r²SCAN+rVV10 gives AlSiS (R$\bar{3}$m) a G of 26.6 GPa, a Young's modulus (Y) of 66.3 GPa, a Poisson's ratio ν of 0.25, a calculated density of 2.25 g/cm³, a K of 36.4 GPa and a universal anisotropy of 2.6.
r2SCAN gives La10Si8O3 (P6/mmm) a density of states at the Fermi energy of 0.50 per eV per atom.
r²SCAN+rVV10 gives Cs2ThI2Br4 (I4/mmm) a conduction-band effective mass along c of 50 m_e.
r2SCAN gives Au$_2$HfIn (Fm$\bar{3}$m) a bare Drude plasma energy of 5.73 eV, a lowest volume plasmon energy E$_p$ of 12.74 eV, a plasmonic figure of merit −ε′/ε″ at 633 nm of 0.36, a solar absorptance of an opaque sample of 39 %, a T$_{vis}$ of a 10 nm film of 22 % and a mean interband ε″ (800–2500 nm) of 20.
r2SCAN gives Li3SmAs2 (P-3m1) a conduction-band effective mass of 0.32 m_e.
r2SCAN gives CeY$_2$PuP$_4$ (P2/m) a Ce-site μ$_{spin}$ magnitude (incl. SOC) of 0.77 Bohr magnetons, a Pu-site μ$_{spin}$ magnitude (incl. SOC) of 4.47 Bohr magnetons and a total spin moment M$_{spin}$ with spin–orbit coupling (SOC) of 4.78 μB per formula unit.
r2SCAN gives WMnRh$_6$ (P4/mmm) a real part of the dielectric function at 633 nm of -0.83 and an imaginary part of the dielectric constant at a wavelength of 633 nm of 50.
r2SCAN predicts that NiZr$_6$Cl$_{15}$ (Im$\bar{3}$m) has an elastic constant C$_{11}$ of 73.7 GPa, an elastic constant C$_{12}$ of 12.4 GPa and an elastic constant C$_{44}$ of 16.0 GPa.
r²SCAN + spin-orbit coupling predicts that beta-BaCu$_2$S$_2$ has a spin-splitting energy ΔE (VB) of 0.00 meV, a k-linear spin-splitting coefficient of the valence band of 0.00 eV Å, a spin splitting Δ$_{CB}$ of 0.00 meV and a CB spin-splitting coefficient α of 0.00 eV Å.
r2SCAN gives TiNbMnCo (F-43m) a titanium site moment of -0.13 Bohr magnetons, a niobium site moment of -0.05 Bohr magnetons, a manganese site moment of 0.18 Bohr magnetons and a cobalt site moment of 1.39 Bohr magnetons.
r2SCAN gives CaSc$_3$S$_4$ (Cmmm) a reflectivity (450 nm) of 4 %, a reflectivity (550 nm) of 40 %, a reflectivity (633 nm) of 64 % and a reflectivity (650 nm) of 68 %.
r²SCAN shifted to the HSE06 gap predicts that BaTiGeO$_5$ (C2/c) has a photon energy hν at the 1 per micron onset of direct absorption of 4.39 eV, a calculated onset–gap separation (E$_{onset}$ − E$_{gap}$) of 0.13 eV, a photon energy hν at the 10 per micron onset of direct absorption of 4.59 eV, an absorption coefficient at 589 nm from direct transitions of 0.00 per μm and an ideal PCE at 0.5 μm absorber thickness (direct transitions only) of 0.0 %.